Calculated properties

1. RbSn3 in P63/mmc, (0001) surface, 10.7 Å film: vdW-DF-cx (remark: doubtful: it includes the strain energy of another functional's geometry) E_surf 0.3 J/m2
2. Ga2AuBi3 in P6/mmm, (11-20) surface, 8.2 Å film: PBE (remark: doubtful: it includes the strain energy of another functional's geometry) E_surf 0.2 J/m2
3. Sr in Im-3m, (001) surface, 11.7 Å film: r²SCAN+rVV10 (remark: doubtful: it includes the strain energy of another functional's geometry) E_surf 0.4 J/m2
4. tetragonal strontium magnesium tungstate(100) surface, slab thickness = 8.2 Å: CHGNet 0.3.0 (machine-learned potential) E_surf 1.1 J/m2
5. monoclinic ordered Mg0.5Zn0.5O(010) surface in C2/m, slab thickness = 7.5 Å: PET-OMAD-S (machine-learned potential) E_surf 1.9 J/m2
6. B8 magnesium telluride(10-10) surface, slab thickness = 7.2 Å: LDA E_surf 0.6 J/m2
7. trigonal ordered Cd0.5Hg0.5Te(11-20) surface in P3m1, slab thickness = 4.6 Å: PBEsol E_surf 0.2 J/m2
8. CsCl-type nickel monoaluminide(110) surface, slab thickness = 12.1 Å: PBE (remark: doubtful: it includes the strain energy of another functional's geometry) E_surf 1.7 J/m2
9. CSi3 in R3m, (11-20) surface, 9.9 Å film: PET-MAD-S 1.6 (machine-learned potential) E_surf 0.9 J/m2
10. B2 AgSc(110) surface in Pm-3m, slab thickness = 12.0 Å: PET-OMat-S (machine-learned potential) E_surf 1.0 J/m2
11. trigonal intermetallic IrCuAl3(11-20) surface in P3m1, slab thickness = 6.3 Å: revPBE (remark: doubtful: it includes the strain energy of another functional's geometry) E_surf 1.5 J/m2
12. β-Si3N4 in P63/m, (0001) surface, 7.3 Å film: rev-vdW-DF2 (remark: doubtful: it includes the strain energy of another functional's geometry) E_surf 2.9 J/m2; vs observed: Si3N4 (phase not stated): mean surface energy = 1.8 J/m² (clean powder surface)
13. monoclinic intermetallic CoNi4(001) surface in C2/m, slab thickness = 5.2 Å: EAM (force field) E_surf 2.1 J/m2
14. rhombohedral ordered PbSe0.5Te0.5(11-20) surface in R-3m, slab thickness = 4.4 Å: r²SCAN (remark: doubtful: it includes the strain energy of another functional's geometry) E_surf 0.2 J/m2
15. trigonal niobium hemicarbide (Nb2C) in P-3m1, (10-10) surface plane, slab thickness = 10.9 Å: PBEsol (remark: doubtful: it includes the strain energy of another functional's geometry) E_surf 3.3 J/m2
16. monoclinic disilver carbonate (Ag2CO3) in P21/m, (001) surface plane, slab thickness = 9.8 Å: PBEsol E_surf 0.3 J/m2
17. hexagonal intermetallic Be2Mn(10-10) surface in P63/mmc, slab thickness = 3.6 Å: PBE (remark: doubtful: it includes the strain energy of another functional's geometry) E_surf 3.5 J/m2
18. orthorhombic niobium tungsten titanium oxide (NbWTi2O8) in Immm, (001) surface plane, slab thickness = 3.4 Å: SevenNet-l3i5 (machine-learned potential) E_surf 1.0 J/m2
19. hexagonal hafnium vanadium nitride (HfVN2) in P-6m2, (11-20) surface plane, slab thickness = 7.1 Å: PBEsol E_surf 1.7 J/m2
20. monoclinic yttrium scandium indium nitride (YSc2In2N5) in C2/m, (100) surface plane, slab thickness = 4.7 Å: PBE E_surf 1.9 J/m2
21. cubic aluminium nitride (AlN) in Fm-3m, (110) surface plane, slab thickness = 22.9 Å: MEAM (force field) E_surf 2.7 J/m2
22. monoclinic magnesium metagermanate (MgGeO3) in C2/m, (001) surface plane, slab thickness = 17.8 Å: LDA (remark: doubtful: it includes the strain energy of another functional's geometry) E_surf 1.1 J/m2
23. trigonal AlGaNAs(11-20) surface in P3m1, slab thickness = 5.3 Å: PBEsol E_surf 0.5 J/m2
24. Mn3Pt in P63/mmc, (0001) surface, 5.9 Å film: MACE-MPA-0 (machine-learned potential) E_surf 1.6 J/m2
25. cubic intermetallic Nb3W(110) surface in Fm-3m, slab thickness = 4.6 Å: PBE E_surf 2.4 J/m2
26. cubic intermetallic CoCuAl(110) surface in F-43m, slab thickness = 9.7 Å: PBEsol E_surf 1.4 J/m2
27. tetragonal platinum palladium silicide (PtPdSi) in I-4m2, (100) surface plane, slab thickness = 4.1 Å: MACE-MPA-0 (machine-learned potential) (remark: doubtful) E_surf 1.2 J/m2
28. δ-tungsten mononitride(11-20) surface in P-6m2, slab thickness = 7.1 Å: PBE E_surf 1.8 J/m2
29. HfTiC in R3m, (11-20) surface, 7.9 Å film: LDA (remark: doubtful: it includes the strain energy of another functional's geometry) E_surf 3.1 J/m2
30. α-cristobalite-like carbon dioxide(001) surface in P41212, slab thickness = 4.2 Å: MACE-MPA-0 (machine-learned potential) E_surf -0.5 J/m2
31. orthorhombic LiBC5(010) surface in Amm2, slab thickness = 3.8 Å: PBEsol+D3 (remark: doubtful: it includes the strain energy of another functional's geometry) E_surf 4.1 J/m2
32. wurtzite aluminium antimonide(10-10) surface in P63mc, slab thickness = 15.2 Å: PBE E_surf 0.5 J/m2